Simulation summary

Formula & Symmetry & Method & ⟨d$_{NN}$⟩ (S site, 6-fold coordination) [Å] \\
\hline
Ca$_{4}$CSI$_{2}$ & C2/m, no. 12 & DFT-PBE & 2.871 \\